| crystal | system | functional | remark | result |
|---|---|---|---|---|
| β-gallia | substitutional Bi on the Ga site (Bi_Ga), octahedral Ga site, neutral, 1e20 defects/cm³, axes b < c < a | PBEsol (partly with r2SCAN force constants) + T-matrix and Boltzmann transport | the same calculation in r2SCAN missed its lab check | lattice thermal conductivity at 300 K (along a) 8.31 W/(m K); lattice thermal conductivity at 300 K (along b) 14.1 W/(m K); lattice thermal conductivity at 300 K (perpendicular to a and b) 10.6 W/(m K) |
| interstitial O near the orthorhombic HfO2(100)/amorphous SiO2 interface | 4.8 Å into the amorphous SiO2 from interface 1, bonded to 2 Si at charge 0, bonded to 2 Si at charge -2 | HISS | one site in one model; the defect moves or rebonds away from this site; its depth differs with its charge; the same calculation in HSE06 missed its lab check | effective correlation energy U (charge -1) -0.63 eV |
| the reaction SiH2I2* → SiH2I* + I* on Co/Si-terminated CoSi(100) precovered with 13.7 Si per nm² | 1.17 nm² cell | rev-vdW-DF2 | not checked against measurements | reaction energy (each species adsorbed separately) -1.20 eV |
| hydroxylated (0001) surface of α-Al2O3 at a bridging OH coverage of 15.3 nm⁻² | band of the scissor of CH2 bonded to two C (mixed with the antisymmetric deformation of CH3 bonded to C; one mode per cell) at the reacting site after the step O-H* + Si(nPr)Cl3 → O-Si(nPr)Cl2* + HCl, 1.4 nm² cell | r2SCAN+rVV10 | such values missed their lab check in r2SCAN+rVV10; the product may have lower forms | harmonic wavenumber 1499 cm-1 |